Calculated properties

RPBE run on a 2-atom Mn cluster on Cu(100), lowest form found, unreacted with the surface (remark: the same calculation in r2SCAN+rVV10 missed its lab check) finished: energy gain per atom on clustering of isolated adatoms (positive if clustering is favorable) = 0.19 eV, E_(N−1) + E1 − EN (adsorbed clusters and isolated adatom) = 0.37 eV, average binding energy per atom of the supported cluster, free-atom reference (positive = bound) = 2.34 eV
hybrid DFT (HSE06) run on tetragonal SrTiO3 in I4/mcm, Ru on Ti's site, charge +1, spin 3/2, about C1 symmetry, nucleus: O with 1 Ru at 1.94 Å, 1 Ti at 2.01 Å and 2 Sr at 2.67 to 2.74 Å, 1.94 Å from the atom with the most spin (remark: some of the distortion may be the host's own) finished: local p-channel spin population (PAW-sphere projection) = 0.091 electrons
binary-encounter-Bethe (BEB) theory on G0W0 levels//ωB97X-D3(BJ) run on gaseous PhCHO, name: benzaldehyde (remark: not checked against measurements) finished: electron-impact TICS at 10 eV = 0.0819 Å², electron-impact TICS at 12 eV = 0.823 Å², electron-impact TICS at 15 eV = 2.34 Å², electron-impact TICS at 20 eV = 5.80 Å², electron-impact TICS at 30 eV = 11.2 Å², electron-impact TICS at 50 eV = 15.9 Å²
HSE06-D3(BJ)//r²SCAN+rVV10 with a ωB97M-V cluster correction run on Si0.5Ge0.5(100) 2×1 with a single F bonded to each dimer atom, etch step F2(g) → F (on a further Ge) + F (on a further Si), with the surface's Ge-Si parted (the first reaction of F2 near the Si-Ge back bond of (*Ge)SiF3; once the site has reacted with 2 F2), near the site: one Ge atom starts bonded to Si at 2.36, Ge at 2.43, Ge at 2.44, Ge at 2.45 Å, 1.22 nm² cell (remark: r2SCAN+rVV10 missed its lab check on barriers; another bond may react more easily; one random arrangement of the alloy; the saddle may be that of another motion) finished: E(TS) − E(adsorbed state) = 0.08 eV, ETS relative to the separated reactants = 0.01 eV, reverse reaction barrier = 7.71 eV, overall activation barrier (maximum energy increase from any state to a subsequent one) = 0.08 eV
HSE06 ΔSCF run on SiO2 on Si(110), Si atom (bonded to 3 O at 1.58 to 1.62 Å and 1 Cl at 2.01 Å; bonded to the added Cl; 4.2 Å into the amorphous SiO2 from the interface) at a Si dangling bond (backed by three O) with added Cl (charge 0; 4.6 Å into the amorphous SiO2 from the interface) in a stack (remark: atoms' shifts narrowly missed their lab check; one small model of the interface; the frozen core made Si's shifts 12% too large in test molecules) finished: ΔEB(Si 2p) relative to the same atom in the defect-free system = 0.55 eV
DFT (r2SCAN) run on wurtzite GaN in P63mc, Be on Ga's site next to S on N's site, charge 0, Cs symmetry, local vibrational mode: the 2nd highest of 5, in a phonon gap (remark: its lab check passed, but had no case like this) finished: vibrational frequency in the harmonic approximation = 461 cm-1, harmonic wavenumber after ¹⁴N → ¹⁵N isotope substitution at an N site 1.76 Å from the defect Be atom = 457 cm-1
r²SCAN+rVV10//rev-vdW-DF2 run on reaction Ir(hfac)(CO)2* + O* → Ir(hfac)(CO)* + CO2* on Ir(111) precovered with 5.0 O per nm², 1.61 nm² cell, hfac: hexafluoroacetylacetonate (remark: the same calculation in rev-vdW-DF2 missed its lab check on clean surfaces' barriers; the barrier may be far too high, as the path may not begin at the reactant's lowest pose; the barrier may be too low, as DFT didn't follow the whole path; DFT didn't follow the whole path) finished: activation barrier with respect to the separately adsorbed reactants = 2.32 eV
rev-vdW-DF2 run on NH overlayer on Al-terminated D023-ZrAl3(110), 1.47 nm² cell (remark: the surface itself rearranges) finished: Φ at 12.2 adsorbates per nm² = 3.30 eV, average Bader charge per adsorbate at a coverage of 12.2 nm⁻² = -1.58 e, Φ at 14.3 adsorbates per nm² = 3.50 eV, average Bader charge per adsorbate at a coverage of 14.3 nm⁻² = -1.57 e
r²SCAN+rVV10 on r²SCAN geometries run on added Ru atom in a-GeSe, charge -1, Fermi level at mid-gap, mean over cells' lowest sites (remark: not checked against measurements; a learned potential made the glass; charge or spin leaves the guest in some cells; an electronic state is unsure) finished: dissolution energy relative to bulk Ru = -0.41 eV, solution energy relative to a free Ru atom = -7.08 eV
a collision-limit estimate on ωB97M(2)//PBE0-D3(BJ) run on gas-phase reaction Hf(CF3)(OMe)3 → Hf(OMe)3 + CF3 (remark: not checked against measurements) finished: upper-limit estimate of log10(k∞ / s⁻¹) at T = 200 °C = -17.2, upper-limit estimate of log10(k∞ / s⁻¹) at T = 300 °C = -10.7, upper-limit estimate of log10(k∞ / s⁻¹) at T = 400 °C = -6.2
r²SCAN+rVV10//rev-vdW-DF2 run on the sublimation Ga2(C12H26N2O2)2(Me)2(s) → Ga2(C12H26N2O2)2(Me)2(g) (C12H26N2O2 has SMILES CN(C)CCN(CC(C)(C)[O-])CC(C)(C)[O-]), molecular crystal, space group P21/c, 2 formula units per primitive cell, hypothetical packing copied from the Al analogue (remark: the same calculation in rev-vdW-DF2 missed its lab check on differences between like compounds) finished: ΔE_sub (static, no vibrations) = 190.9 kJ mol⁻¹, molar enthalpy of sublimation at T = 298 K, taken as the electronic sublimation energy minus 2RT = 185.9 kJ mol⁻¹
HSE06 on r²SCAN geometries run on amorphous-phase Ga2O3, O atom (bonded to 3 Ga at 1.84 to 2.00 Å) (the higher in coupling of 2 such), defect-free, quenched sample 8 (remark: such values missed their lab check; a learned potential made the glass; the sign means little, as η is near 1) finished: ¹⁷O QCC (C_Q) = 5.93 MHz
rev-vdW-DF2 run on SiH3SiH2SiH2 on EtCp-covered Co/Si-terminated CoSi(100) (1.9 EtCp per nm²), 1.56 nm² cell finished: net Bader charge of the adsorbate = -0.01 e, work function shift upon adsorption = 0.09 eV, highest unscaled harmonic adsorbate frequency ω_max = 2112 cm-1
r²SCAN+rVV10 run on amorphous form of AlOF, ligand transfer F* + AlCl2(CH3) → Cl* + AlFCl(CH3), which hands Cl to a top Al atom (originally bonded to 4 F and 2 O), 1.39 nm² cell (remark: this method missed its lab check on barriers; a lower path may exist; a more strongly bound state lies off this path; one site of one small amorphous model; the barrier may be largely the molecule's release from another site; the starting site has a lower form) finished: overall activation barrier including product desorption (maximum energy increase from any state to a subsequent one) = 1.83 eV
ωB97M-V/SMD//B3LYP-D4 run on second transition state in the aqueous cleavage of the Si-H bond of Si(SiH3)(OH)2-H (a cluster model of silicon) by OH⁻ with N(CH3)4⁺, 3 further explicit waters, etchant at 1 mol/L, its parts already together, associative path; at this point: Si-H breaks and H transfer finished: Wiberg bond order between the central Si and the leaving H = 0.18, net atomic charge of the silicon centre from intrinsic atomic orbitals = 1.46 e, charge of the departing H atom in the intrinsic atomic orbital basis = -0.54 e
ωB97M-V/SMD//B3LYP-D4 run on Ga-Sb bond breaking by HCl(aq) in GaSb modeled as a GaCl2(H2O)-SbH2 cluster, 3 further explicit waters, etchant at 1 mol/L, its parts already together, a second alternative to the lowest path found, a path on which the metal first binds the new group (remark: this method missed its lab check; the vibrations don't confirm a saddle; the metal has fewer neighbors than in many solids, so may react far more easily than its film; the metal may hold too few waters; ωB97M-V's barriers on metals are below measured ones) finished: effective activation Gibbs energy at 25 °C (maximum rise above the lowest preceding minimum, reactants included) = 73.8 kJ mol⁻¹
rev-vdW-DF2 run on hydroxylated h-La2O3(0001) (10.0 OH nm⁻²), band of the O-H stretch of weakly hydrogen-bonded OH bonded to three La (the lower in wavenumber of 2 such; one mode per cell), 1.2 nm² cell (remark: such values missed their lab check in r2SCAN+rVV10; one of several forms of this termination) finished: vibrational frequency in the harmonic approximation = 3582 cm-1
HSE06 on r²SCAN+rVV10 geometries run on unsupported (011) nanosheet comprising 3 cationic layers of orthorhombic Pbcn-HfO2, indexed on a 4.9 × 5.7 × 5.2 Å cell, bare (remark: not checked against measurements; it may have no barrier to the lower form; only metastable; the k-mesh can miss a band edge) finished: depth of the valence band maximum below the higher of the two surface vacuum levels = 7.70 eV, ionisation potential referenced to the lower of the two faces' vacuum levels = 7.55 eV, electron affinity of the surface with the higher vacuum level = 3.07 eV, electron affinity relative to the lower of the film's two vacuum levels = 2.92 eV, computed band gap (counting any surface states) = 4.63 eV
DFT (r2SCAN) run on amorphous In-Ga-Zn oxide (In:Ga:Zn = 1:4:1), O atom (bonded to 1 In and 2 Ga; 3.93 Å from the defect) at interstitial H (charge -1; as a hydroxyl; nearest metals Ga at 2.5 Å, Ga at 2.6 Å, In at 2.8 Å, Ga at 2.8 Å and Ga at 3.6 Å) (remark: such values missed their lab check; a learned potential made the glass; metals trap two of the electrons, and in HSE06 such forms are almost never as stable as charge +1) finished: ¹⁷O QCC (C_Q) = 3.37 MHz, quadrupolar asymmetry = 0.70
r²SCAN with a full core hole run on low-density a-InGaZnO4 (ρ = 5.53 g/cm³), O atom (neighbours Ga at 1.82 Å (which has 4 O), Zn at 1.95 Å (4 O), Ga at 1.96 Å (3 O); 3.04 Å from the defect) at an O vacancy (charge 0; the missing O was bonded to 1 In and 2 Ga; nearest metals Ga at 1.5 Å, In at 1.7 Å, Ga at 2.5 Å, Zn at 3.3 Å and In at 3.4 Å), 1 eV broadening, energy scale calibrated to ZnO's measured peak (remark: such values missed their lab check; a learned potential made the glass) finished: oxygen K-edge photoabsorption onset (defined by σ reaching 0.25 Mb) = 532.14 eV, centroid energy of the O K-edge absorption spectrum between 528 and 548 eV = 538.90 eV, photon energy of the 1st of 3 absorption maxima at the oxygen K edge = 535.5 eV, O K-edge absorption peak energy (2nd of 3 peaks) = 540.8 eV, O K-edge XAS peak energy E_peak (3rd of 3) = 545.4 eV
hybrid DFT (HSE06) run on monoclinic As2Se3 in P21/c, Ni on As's site, on the 4e site with 3 Se neighbours at a mean 2.42 Å (remark: this method missed its lab check on levels) finished: zero-phonon transition energy for electron capture by the q = 0 defect = 1.51 eV, relaxation energy for electron capture in charge state 0 = 0.27 eV, mean energy of the phonons coupled to electron capture by a center of charge 0 = 19 meV, lower-bound estimate of the Huang–Rhys parameter S for electron trapping in charge state 0 = 14.2, classical energy barrier to non-radiative electron capture by the defect in charge state 0 = 1.39 eV, Eem (radiative e⁻ capture, initial charge 0) = 1.23 eV
DFT (r2SCAN) run on a-InZnO (In:Zn = 5:1), O atom (bonded to 2 In and 1 Zn; 2.27 Å from the defect) at interstitial H (charge -1; as a hydroxyl; nearest metals Zn at 2.6 Å, In at 2.6 Å, In at 2.7 Å, In at 2.8 Å and In at 2.8 Å) (remark: such values missed their lab check; a learned potential made the glass; it may ionize in a larger cell; metals trap two of the electrons, and in HSE06 such forms are almost never as stable as charge +1; includes a lasting rearrangement of the glass) finished: ¹⁷O QCC (C_Q) = 2.42 MHz, quadrupolar asymmetry = 0.53
a mean-field microkinetic model on r²SCAN+rVV10//rev-vdW-DF2 (worse than guessing on published processes) run on thermal ALD of NiSi on Ni/Si-terminated NiSi(010) (axes b < a < c) from NiCp(NO), then SiCl4, then H2, doses: 10 Pa for 2 s then 100 Pa for 10 s then 100 Pa for 10 s, with 5 s purges (remark: this model missed its lab check; growth from the precursor alone may be false; the model has no sink for the precursor's carbon, so any that stays limits growth; saturation is unsure, as dense layers rebuild the surface; no growth of NiSi, with solid SiO2 favoured; that may be false, as this functional puts deposition too far uphill) finished: net areal density of Ni atoms added per cycle at 400 °C = 0.096 atoms/nm², net areal density of Si atoms added per cycle at 400 °C = 0.093 atoms/nm²
PBEsol on rescaled r²SCAN geometries run on TiSi2 (titanium disilicide) in Fddd, freestanding 1.24-nm-thick (010)-oriented thin film, with a the shortest axis and c the longest, 18 atomic layers, both faces Si-terminated and cut 0.72 Å above the next Ti layer, with 4.9 F atoms/nm² adsorbed in an ordered layer on the top face, 300 K, current along [100] (remark: not checked against measurements) finished: Sharvin conductance per unit width = 7.06 G₀/nm, ballistic conductance per unit area = 0.445 ×10¹⁵ S/m², area-normalized ballistic conductance relative to bulk = 0.662, σ/σ_bulk in the constant relaxation time approximation with τ = τ_bulk = 0.425, fraction of the adsorbate-free film's ballistic conductance along the same lattice direction = 0.753